Computed values

## molybdenum monocarbide in P-6m2, In in solid solution, chemical potentials bounded by the elemental phases or spontaneous vacancy formation, competing compounds not considered
optB86b-vdW on r²SCAN geometries results
remark: not checked against measurements
equilibrium activation energy for diffusion by the interstitial mechanism, relative to its most stable site (Mo-rich limit): 8.85 eV
equilibrium activation energy for diffusion by the interstitial mechanism, relative to its most stable site (C-rich limit): 9.30 eV

## nickel disilicide in Fm-3m, Sn in solid solution, chemical potentials bounded by the elemental phases or spontaneous vacancy formation, competing compounds not considered
PBEsol on r²SCAN geometries results
remark: not checked against measurements
equilibrium activation energy for diffusion by the interstitial mechanism, relative to its most stable site (Ni-rich limit): 6.31 eV
equilibrium activation energy for diffusion by the interstitial mechanism, relative to its most stable site (Si-rich limit): 5.63 eV

## MoP in P-6m2, dissolved Re, rich limits set by the pure elements or spontaneous vacancies, ignoring other compounds
RPBE on r²SCAN geometries results
remark: not checked against measurements
equilibrium activation energy for diffusion by the interstitial mechanism, relative to its most stable site (Mo-rich limit): 6.97 eV
equilibrium activation energy for diffusion by the interstitial mechanism, relative to its most stable site (P-rich limit): 8.22 eV

## rhodium silicide in Pnma, Al in solid solution, chemical potentials bounded by the elemental phases or spontaneous vacancy formation, competing compounds not considered
optB86b-vdW on r²SCAN geometries results
remark: not checked against measurements
equilibrium activation energy for diffusion by the interstitial mechanism, relative to its most stable site (Rh-rich limit): 3.61 eV
equilibrium activation energy for diffusion by the interstitial mechanism, relative to its most stable site (Si-rich limit): 2.15 eV

## Pd2Si in P-62m, dissolved W, rich limits set by the pure elements or spontaneous vacancies, ignoring other compounds
DFT (r2SCAN) results
remark: not checked against measurements; a lower, disordered structure isn't counted; this route is in doubt
equilibrium activation energy for diffusion by the interstitial mechanism, relative to its most stable site (Pd-rich limit): 3.23 eV
equilibrium activation energy for diffusion by the interstitial mechanism, relative to its most stable site (Si-rich limit): 3.45 eV

## vanadium nitride in P-6m2, Cr in solid solution, chemical potentials bounded by the elemental phases or spontaneous vacancy formation, competing compounds not considered
PBEsol on r²SCAN geometries results
remark: not checked against measurements
equilibrium activation energy for diffusion by the interstitial mechanism, relative to its most stable site (V-rich limit): 8.95 eV
equilibrium activation energy for diffusion by the interstitial mechanism, relative to its most stable site (N-rich limit): 11.70 eV

## IrO2 in P42/mnm, dissolved Pd, rich limits set by the pure elements or spontaneous vacancies, ignoring other compounds
RPBE on r²SCAN geometries results
remark: not checked against measurements
equilibrium activation energy for diffusion by the interstitial mechanism, relative to its most stable site (Ir-rich limit): 4.12 eV
equilibrium activation energy for diffusion by the interstitial mechanism, relative to its most stable site (O-rich limit): 5.95 eV

## ZrSi2 in Cmcm, dissolved Cd, rich limits set by the pure elements or spontaneous vacancies, ignoring other compounds
DFT (r2SCAN) results
remark: not checked against measurements
equilibrium activation energy for diffusion by the interstitial mechanism, relative to its most stable site (Zr-rich limit): 4.94 eV
equilibrium activation energy for diffusion by the interstitial mechanism, relative to its most stable site (Si-rich limit): 4.15 eV